Simulation summary

r2SCAN meta-GGA gives B substituting for Si neighboring a missing N atom in beta-Si$_{3}$N$_{4}$ (charge q = 0, host site N (CN 3, d(N–Si) = 1.73 Å)) (remark: the vacancy's electrons may be shared out unevenly) a N Bader charge averaged over 3 atoms located 1.9 Å from the center of the defect of -2.28 e, a Si Bader charge averaged over 2 atoms located 2.4 Å from the center of the defect of 2.29 e, an atoms-in-molecules (AIM) charge of one nitrogen atom 2.8 Å from the defect's center of -2.29 e, a N Bader charge averaged over 2 atoms located 3.0 Å from the center of the defect of -2.31 e, a N Bader charge averaged over 2 atoms located 3.1 Å from the center of the defect of -2.30 e and a Si Bader charge averaged over 2 atoms located 3.4 Å from the center of the defect of 3.08 e.